* WTe2, sheet, two layers, parallel, Te over Te: LDA ionization potential 4.94 eV
* tungsten disulfide, isolated sheet, 180°-twisted bilayer, S-on-W stacking: rev-vdW-DF2 ionization potential 5.56 eV
* MoSe2, sheet, two layers, parallel, Se over Se: PBE+D3(BJ) ionization potential 5.27 eV
* BiSbTe$_{3}$, isolated sheet, bilayer, one layer rotated by 180°, Te over deeper-lying Te: PBE+D3 (remark: doubtful) ionization potential 4.86 eV
* bismuth sulfide, isolated sheet, bilayer, 0° twist, S over deeper-lying S: HSE06+D3(BJ) ionization potential 6.46 eV
* bismuth telluride, isolated sheet: r²SCAN+D3(BJ) ionization potential 5.58 eV
* WSSe, isolated sheet: GGA-PBE (remark: doubtful) ionization potential 4.99 eV
* Zn$_{2}$PBr, isolated sheet, 180°-twisted bilayer, Br-on-P stacking: RPBE (remark: doubtful) ionization potential 4.21 eV
* tin disulfide, isolated sheet, 180°-twisted bilayer, S-on-Sn stacking: HSE ionization potential 7.32 eV
* MoSSe, isolated sheet, bilayer, parallel stacking, Se over S: r²SCAN (remark: doubtful) ionization potential 6.21 eV
* GaSe, sheet, two layers, turned 180°, Se over Ga: r²SCAN+D3(BJ) ionization potential 5.76 eV
* BiSbSeTe$_{2}$, isolated sheet, bilayer, 180° twist, Te on top of Te: PBE+D3(BJ) (remark: doubtful) ionization potential 5.41 eV
* ordered In$_{0.5}$Ga$_{0.5}$S, isolated sheet: r²SCAN+D3(BJ) (remark: doubtful) ionization potential 6.84 eV
* Y$_{2}$Te$_{2}$Se, isolated sheet: PBE+D3(BJ) ionization potential 5.69 eV
* indium monoselenide, isolated sheet, bilayer, parallel stacking, Se above a hollow site: GGA-PBEsol ionization potential 5.47 eV
* GeBrI, sheet: HSE (remark: doubtful) ionization potential 6.93 eV
* molybdenum ditelluride, isolated sheet, bilayer, 0° twist, Te atop Te: rev-vdW-DF2 ionization potential 5.05 eV
* titanium diselenide, isolated sheet: PBE+D3(BJ) ionization potential 6.06 eV
* SnBiSbS$_{4}$, isolated sheet, bilayer, 0° twist, S atop S: LDA (remark: doubtful) ionization potential 5.94 eV
* Bi$_{2}$SeTe$_{2}$, isolated sheet: PBE+D3 ionization potential 5.35 eV
* ordered In$_{0.5}$Ga$_{0.5}$Se, isolated sheet, 180°-twisted bilayer, Se-on-In stacking: LDA (remark: doubtful) ionization potential 5.83 eV
* SbGaSe2S, sheet, two layers, turned 180°, Se over Sb: PBE+D3 (remark: doubtful) ionization potential 5.31 eV
* SnSSe, isolated sheet, 180°-twisted bilayer, Se-on-S stacking: HSEsol (remark: doubtful) ionization potential 6.87 eV
* Ge2SbBiSe5, sheet: r²SCAN+rVV10 (remark: doubtful) ionization potential 5.40 eV